Calculated properties

Calculations on Zr2Ru3Sb2 (#160) (temperature: 300) with PBEsol yield a share of the heat-carrying phonons' scattering that is by four-phonon collisions at 300 K by the Boltzmann equation in PBEsol of 4 %, a free path beyond which half of the heat is carried at 300 K by the Boltzmann equation in PBEsol of 33.7 nm and a rise in the lattice thermal conductivity in PBEsol at 300 K with one isotope of each element of 7.7 %.
With PBEsol, we obtain for RaB2S4 (#79) (temperature: 300) a share of the heat-carrying phonons' scattering that is by four-phonon collisions at 300 K by the Boltzmann equation in PBEsol of 8 % and a free path beyond which half of the heat is carried at 300 K by the Boltzmann equation in PBEsol of 15.3 nm.
With PBEsol, we obtain for BeAuScS3 (#164) (temperature: 300) a share of the heat-carrying phonons' scattering that is by four-phonon collisions at 300 K by the Boltzmann equation in PBEsol of 11 % and a free path beyond which half of the heat is carried at 300 K by the Boltzmann equation in PBEsol of 18.8 nm.
Calculations on NaSbTeO6 (#149) (temperature: 300) with PBEsol yield a share of the heat-carrying phonons' scattering that is by four-phonon collisions at 300 K by the Boltzmann equation in PBEsol of 14 % and a free path beyond which half of the heat is carried at 300 K by the Boltzmann equation in PBEsol of 40.4 nm.
Calculations on PdO2 (#58) (temperature: 300) with PBEsol yield a share of the heat-carrying phonons' scattering that is by four-phonon collisions at 300 K by the Boltzmann equation in PBEsol of 3 % and a free path beyond which half of the heat is carried at 300 K by the Boltzmann equation in PBEsol of 112.8 nm.